{"compound": "Ga4PAsBiSb", "space_group": "Pm", "method": "PBEsol", "average volume per atom [Å³ per atom]": 25.5}
{"compound": "Al4SnSb2Se", "space_group": "I-42m", "method": "MACE-MPA-0 (machine-learned potential)", "average volume per atom [Å³ per atom]": 28.7}
{"compound": "Pu2C3-type Y₂C₃", "system": "+0.8% uniaxial strain parallel to [001]", "method": "PET-OMat-S (machine-learned potential)", "average volume per atom [Å³ per atom]": 14.1}
{"compound": "hexagonal NaFeH₃", "space_group": "No. 194", "system": "+−+− spin arrangement", "method": "r2SCAN+SOC", "calculated band gap Eg [eV]": 0.68}